## amorphous ternary oxide containing gallium and zinc in a mole ratio of 1 to 5, Zn atom (bonded to 4 O; 3.23 Å from the defect) at interstitial H (charge -1; as H on metal; nearest metals Zn at 1.7 Å, Zn at 1.7 Å, Ga at 2.9 Å, Zn at 3.2 Å and Zn at 3.2 Å)
r2SCAN results
remark: not checked against measurements; a learned potential made the glass; usually not the lowest form at this charge; without the cell's charged background, about 0.2 eV higher per unit of positive charge; with the core hole its sign may differ
initial-state Zn 1s binding-energy shift (relative to its element's mean in the defect-free film): -0.09 eV
initial-state Zn 1s binding-energy shift (relative to the same atom without the defect): -0.30 eV

## amorphous In-Zn oxide (In:Zn = 2:1), O atom (bonded to 3 In and 1 Zn; to 2 In and 1 Zn without the defect; 3.61 Å from the defect) at an O vacancy holding two H (charge +2; as one H on metal and a hydroxyl; the missing O was bonded to 2 In and 2 Zn; nearest metals Zn at 2.2 Å, In at 2.2 Å, Zn at 2.3 Å, In at 2.6 Å and In at 2.9 Å)
LAK on r²SCAN geometries results
remark: such values missed their lab check; a learned potential made the glass; includes a lasting rearrangement of the glass
quadrupole coupling C_Q of ¹⁷O: 3.22 MHz

## bixbyite In2O3 [Ia-3], Mo(In), charge +1, spin 1, on the In site with 6 O at a mean 2.19 Å, about C2 symmetry, nucleus: In with 6 O at 2.12 to 2.30 Å, 3.39 Å from the atom with the most spin, mean of 2 alike
DD-PBE0 on HSE06 geometries results
remark: the isotropic part lacks core polarization
isotropic ¹¹⁵In hyperfine coupling a: 76.8 MHz
axial ¹¹⁵In hyperfine coupling b (A∥ = a + 2b): 1.31 MHz

## monoanion [Mn(C2O4)(OH)(H2O)3]⁻ in water solution, octahedral, sextet, ligand bound by 2 carboxyl O; ligand, in any protonation state: oxalate
ωB97M-V/SMD//B3LYP-D4 with no outer waters results
lowest Wiberg bond order from Mn to the ligand's carboxyl O: 0.15
highest Wiberg bond order from Mn to the ligand's carboxyl O: 0.17
Wiberg bond order from Mn to hydroxide: 0.32
Wiberg bond order from Mn to water: 0.12

## amorphous In-Ga-Zn-O (In:Ga:Zn = 2:3:1), Ga atom (bonded to 4 O; 3.59 Å from the defect) at an O vacancy with one H 2.9 Å away (charge -1; as H on metal; the missing O was bonded to 1 In and 2 Ga; the metals nearest to the vacant site are Ga at 1.4 Å, Ga at 1.6 Å, In at 2.2 Å, Ga at 2.8 Å and Ga at 3.5 Å)
HSE06 on r²SCAN geometries results
remark: such values missed their lab check; a learned potential made the glass; metals trap two of the electrons, and in HSE06 such forms are almost never as stable as charge +1
quadrupole coupling C_Q of ⁷¹Ga: 21.1 MHz

## amorphous ternary oxide containing indium and gallium in a mole ratio of 3 to 1, O atom (neighbours In at 2.11 Å (which has 6 O), In at 2.11 Å (6 O), In at 2.18 Å (6 O), In at 2.50 Å (5 O); 2.36 Å from the defect) at interstitial H (charge -1; as H on metal; nearest metals In at 1.8 Å, In at 2.3 Å, Ga at 2.4 Å, Ga at 2.6 Å and Ga at 2.9 Å)
LAK on r²SCAN geometries results
remark: such values missed their lab check; a learned potential made the glass; it may ionize in a larger cell; usually not the lowest form at this charge
quadrupole coupling C_Q of ¹⁷O: 3.37 MHz
field-gradient asymmetry η: 0.87

## overall reaction 10 TiF4(g) + 12 SiHCl3(g) → TiSi2(s) + 9 TiCl4(g) + 10 SiF4(g) + 6 H2(g)
optB88-vdW//rev-vdW-DF2 results
remark: this method missed its lab check, putting depositions too far uphill
electronic reaction energy: -11.05 eV
reaction free energy with each gas at 1 bar (200 °C): -11.31 eV
reaction free energy with each gas at 1 bar (300 °C): -11.35 eV
reaction free energy with each gas at 1 bar (400 °C): -11.42 eV

## alpha-Al2O3, Cl(O)–Cl(O) center, charge +1, spin 1/2, about C1 symmetry, nucleus: Cl with 3 Al at 2.13 to 2.28 Å, part of the defect, 2.86 Å from the atom with the most spin
PBEsol on HSE06 geometries results
remark: this charge is never the stable one; the isotropic part lacks core polarization; in a test radical the isotropic part was over 25% off the all-electron value
isotropic ³⁵Cl hyperfine coupling a: 5.42 MHz
axial ³⁵Cl hyperfine coupling b (A∥ = a + 2b): 0.16 MHz